Calculated properties

| crystal | case | method | remark | log10 of the ratio of the uptake rate on Ru(0001) to that on AlN at 150 °C | log10 of the ratio of the uptake rate on Ru(0001) to that on AlN at 250 °C |
|---|---|---|---|---|---|
| pristine Ru(0001) vs. AlN(0001) (top Al layer capped with 75% NH2 and 25% NH3) | initial uptake of bis(ethylcyclopentadienyl)ruthenium after the inhibitor butylphosphonic acid (100 Pa; a full layer wherever it stays), precursor gas at 10 Pa | transition-state theory on optB88-vdW//r2SCAN+rVV10 (no better than guessing on published processes) | r2SCAN+rVV10 missed its lab check on sticking probabilities; first steps on ideal surfaces, not a film's selectivity; this approach missed its lab check on selectivity; uptake on AlN may be too low; uptake on Ru(0001) may be too low | -49.9 | -40.6 |